Compound  Case  Functional  Remark  log10 of the equilibrium fractional coverage by the intact molecule at 250 °C, ignoring reactions
bare (110) face of tungsten  Mo(CO)6 adsorbed on a full inhibitor layer of butyl(dimethylamino)dimethylsilane (bound by SiMe2(nBu)(NMe2) → SiC8H20N* + ½ H2; 2.0 per nm²), less one molecule per cell,, 1.48 nm² cell, gas at 10 Pa  transition-state theory on optB88-vdW//r2SCAN+rVV10  not checked against measurements; its electronic state is in doubt; with estimated vibrations  -6.1